Calculated properties

When K2CuVS4 (space group Fddd) is calculated with DFT-HSE06, the computed minimum vertical gap between the valence and conduction bands is 2.52 eV.

When Li2CdGeS4 (space group Pmn21) is calculated with DFT-HSE06, the computed minimum vertical gap between the valence and conduction bands is 3.51 eV. Measurements on Li2CdGeS4 (Pmn21) find an optical gap of 3.15 eV (powder, direct, diffuse reflectance).

When KCuTe2 (space group P21/c) is calculated with DFT-HSE06, the computed minimum vertical gap between the valence and conduction bands is 1.64 eV.

We ran DFT-HSE06 on Ba2U2O7 (space group Imma) and found that its computed minimum vertical gap between the valence and conduction bands is 3.63 eV.